First-principles data

compound; case; theory; remark; lower limit of log10 of the uptake rate on Mo(110) over that on Si3N4 (550 °C); upper limit of log10 of the uptake rate on Mo(110) over that on Si3N4 (550 °C)
clean Mo(110) vs. a-Si3N4, σ(NH2) = 4.3 nm⁻², σ(NH) = 4.3 nm⁻²; "initial uptake of MoCl5 after the inhibitor pyridine (100 Pa; a full layer wherever it stays), precursor pressure at the surface 10 Pa"; transition-state theory on r2SCAN+rVV10 (no better than guessing on published processes); "this method missed its lab check on sticking probabilities; first steps on ideal surfaces, not a film's selectivity; one patch of a glass that a learned potential made; the limits are for a further step that takes 1 s or no time; the slab has a lower form; this approach missed its lab check on selectivity; uptake on Mo(110) may be too high; uptake on Si3N4 may be too high"; -4.1; 0.5